- GaBi [P4/nmm], Cd substituting for Ga, 6.25% Cd: GGA-PBE DOS within ~0.4 eV of E_F 0.412 states/eV per atom
- TaW2MoN4 (11-20) [P3m1, no. 156], 4.3 Å film: GGA-PBE mean NN distance 2.079 Å, vertical distance between the film's topmost and bottommost nuclei 2.783 Å, minimum atomic pair distance r_min 2.021 Å
- orthorhombic ruthenium diboride, neutral H interstitial (H_i), 24-atom cell: r²SCAN DOS within ~0.4 eV of E_F 0.267 states/eV per atom
- InGaAlP3 [Imm2, no. 44]: GGA-PBEsol (remark: doubtful: it includes the strain energy of another functional's geometry) formation energy from the elements -0.38 eV atom⁻¹
- Hf2Sn2Se7S [Cm]: r2SCAN+D3(BJ)-ATM (remark: doubtful: it includes the strain energy of another functional's geometry) formation energy from the elements -1.03 eV atom⁻¹
- AuCuSn2 [P-3m1], (11-20) surface, 8.6 Å film: GGA-PBE work function 4.43 eV
- tantala [Cmmm, no. 65], Zr substitutional on Ta (Zr_Ta), 1 in 8: MACE-MPA-0 (machine-learned potential) substitution energy E_sub 0.26 eV
- AgAl (11-20) [R-3m, no. 166], 8.8 Å film: GGA-PBEsol work function 4.47 eV
- GdPd3 (111) [Pm-3m, no. 221], 4.7 Å film: GGA-PBEsol surface energy σ 1.46 J/m²
- CoPd, thin film exposing the (100) face, about 8 Å thick ({110} on the underlying cubic axes), with Ir for the outermost Pd: LDA work function 5.04 eV
- β-Si3N4 [P63/m], (0001) surface, 7.3 Å film: GGA-PBE ionization potential 5.78 eV
- ScInAl2N4 (11-20) [P3m1, no. 156], 8.3 Å film: B3LYP E_vac − E_CBM 2.69 eV
- CuPt-ordered Ga2AsSb (11-20), 6.4 Å film: PBE+D3(BJ) ionization potential 4.79 eV
- TiMoN2 (10-10) [P-3m1, no. 164], 9.8 Å film: GGA-PBEsol mean NN distance 2.076 Å, vertical distance between the film's topmost and bottommost nuclei 8.599 Å, minimum atomic pair distance r_min 1.970 Å
- Bi4S4I3Cl [Pm, no. 6]: r2SCAN+D3(BJ) mean interatomic distance between chlorine and its 2 nearest neighbouring atoms 2.903 Å, mean interatomic distance between iodine and its 2 nearest neighbouring atoms 3.200 Å
- rutile-type chromium dioxide (100), 11.1 Å film: vdW-DF-cx work function 6.03 eV
- alpha-trimanganese tetraoxide, Fe substitutional on Mn (Fe_Mn) (site 1 of 2), 1 in 12: WC (remark: doubtful: the moment doesn't fit the electron count, so bands are partly filled on this k-mesh) net spin magnetisation per cell 12.78 Bohr magnetons, maximum site-projected spin moment 3.953 Bohr magnetons
- MgY2S4 [I41/amd, no. 141], Ti substitutional on Y (Ti_Y), 1 in 8: GGA-PBEsol net spin magnetisation per cell 0.997 Bohr magnetons, maximum site-projected spin moment 0.698 Bohr magnetons
- B20 CoSi [P213], (001) surface, 8.9 Å film: r²SCAN work function 4.52 eV; vs observed: CoSi (P213): work function 4.87 eV (polycrystal)
- wurtzite zinc sulphide (10-10), 13.1 Å film: HSE06@PBE E_vac − E_CBM 3.37 eV; vs observed: ZnS (zincblende, F-43m): electron affinity 3.9 eV
- GeIn2Te4, neutral In monovacancy (V_In) in a sheet, 28-atom cell: LDA DOS within ~0.4 eV of E_F 0.443 states/eV per atom
- thortveitite-type In2Ge2O7 [C2/m], (110) surface, 5.3 Å film: HSE06@PBE theoretical direct band gap 3.335 eV; vs observed: bulk In2Ge2O7 (C2/m): band gap 4.43 eV
- chalcopyrite ZnGeP2 [I-42d], (110) surface, 3.9 Å film: GGA-PBE E_vac − E_CBM 4.39 eV; vs observed: ZnGeP2 (I-42d): electron affinity 3.58 eV
- CaCu2Si2 (100) [I4/mmm, no. 139], 6.1 Å film: r²SCAN DOS within ~0.2 eV of E_F 0.316 states/eV per atom